Calculated properties

At the r2SCAN+rVV10 level, KTl2TaSe4 (space group #121) shows a ΔE(VB1–VB2) of 0.26 eV.
At the r2SCAN+U level, PbVF5 (space group #87) shows a ⟨V_Bader⟩(Pb) of 21.5 Å^3, a ⟨V_Bader⟩(V) of 7.7 Å^3 and a ⟨V_Bader⟩(F) of 14.1 Å^3.
At the r2SCAN+U shifted to the HSE06 gap level, NiTi2O2(PO4)2 (space group #14) shows a direct-transition absorption onset at α = 1 × 10⁴ cm⁻¹ of 4.71 eV, a computed absorption threshold measured from the band-gap energy of 0.16 eV, a direct-transition absorption onset at α = 10 × 10⁴ cm⁻¹ of 5.03 eV, a direct absorption coefficient at 589 nm of 0.00 per μm and an ideal solar cell efficiency η (thickness L = 0.5 μm, direct absorption) of 0.0 %.
According to r²SCAN, Sc3PdSi3 (space group #12) has a free-carrier plasma frequency of 2.56 eV, an RMS Fermi velocity of 3.37 ×10⁵ m/s, a resistivity–mean free path product (ρλ) of 26.7 ×10⁻¹⁶ Ω m², a smallest principal plasma frequency of 2.20 eV, a ħω_p (max) of 3.06 eV and a ρ × λ (best axis) of 19.8 ×10⁻¹⁶ Ω m².
At the r²SCAN level, HfRhAl (space group #62) shows a volume per atom of 16.8 A^3/atom.
At the HSE06 level, RbK2YCl6 (space group #146) shows a computed min. direct gap of 6.84 eV and a computed band-gap energy (incl. SOC) of 6.76 eV.
According to r2SCAN+U, FeIn(BO3)2 (space group #148) has a B_0 of 185 GPa.
According to r2SCAN+rVV10, BaYAuTe3 (space group #11) has an EFG V_zz (Ba) of 3.20 ×10²¹ V/m², a Ba quadrupolar asymmetry parameter η_Q of 0.66, an absolute value of the nuclear quadrupole coupling constant of barium of 18.3 MHz, a Ba NQR frequency ν_NQR (highest line) of 9.76 MHz, an EFG V_zz (Y) of -2.15 ×10²¹ V/m² and an Y quadrupolar asymmetry parameter η_Q of 0.51.